Calculated properties

L12 GeNi$_{3}$ | SCAN | volume 10.9 Å³ per atom
WAs2 [I4/mmm] | DFT (r2SCAN) | density of states within about 0.2 eV of the Fermi level 0.594 states/eV per atom | mean Fermi velocity 5.812 10⁵ m/s